DFT results

Calculations on a regular Hf atom (as a self-trapping site) near the interface of amorphous HfO2 on amorphous InGaZn4O7 (3.4 Å into the amorphous HfO2 from interface 2, at a site bonded to 6 O, Fermi level at the VBM of amorphous InGaZn4O7) with r²SCAN (remark: one site in one model; not checked against measurements) yield a formation energy from the neutral site as built (charge 0) of 0.00 eV.
With r²SCAN, we obtain for a regular Si atom (as a self-trapping site) near the interface of SiO2 on Si(001) (model 4) (1.9 Å into the amorphous SiO2 from interface 1, at a site bonded to 4 O, Fermi level at the VBM of Si) (remark: one site in one model; not checked against measurements) a formation energy from the neutral site as built (charge 0) of 0.00 eV.